Simulation summary

crystal	space group	method	result	experimental value
MnRuAs	P4/nmm	r²SCAN	net magnetization 0.0 Bohr magnetons per atom	MnRuAs (Fe2P type, P-62m): saturation moment per atom = 1.3 μB
BiPtO₄	#15	r2SCAN+rVV10	enthalpy of formation -0.9 eV per atom	-
VGe2	P6222	r²SCAN	shear modulus G 114 GPa; E 271 GPa	-
PdSnGe	P3m1	r²SCAN	calculated density 7.79 g cm⁻³; formation energy with respect to competing phases 25 meV atom⁻¹; energy of cohesion 4.06 eV per atom; DOS(EF) 0.34 per eV per atom	-